DFT results

At the r2SCAN+rVV10 level, the reaction O-SiMe(OMe)2* + H2O → O-SiMe(OH)(OMe)* + MeOH (co-reactant's ligand exchange; following O-H* + SiMe(OMe)3 → O-SiMe(OMe)2* + MeOH; the grafted Si is bonded to one O of the surface) on α-cristobalite SiO2(101) surface with 4.9 single silanol groups/nm² (computational cell spanning 1.63 nm^2) shows a vacuum-aligned highest occupied eigenvalue of the initial slab of -7.41 eV, an E_LUMO − E_vac of the slab before reaction of -0.96 eV and a change in the supercell dipole moment along the outward surface normal from the pre-reaction surface to the TS of -0.16 e Å.